formula, symmetry, system, theory, unit-cell parameter a [Å], c [Å], density ρ [g/cm3], mean nearest-neighbour (NN) spacing [Å], shortest Si–neighbor distance in the first coordination shell [Å], d_max from Si to its first coordination shell [Å]
trigonal Ge₃Si, P3m1, under biaxial strain of -1.5% in the (0001) plane, r²SCAN, 3.896, 13.05, 4.763, 2.396, 2.387, 2.409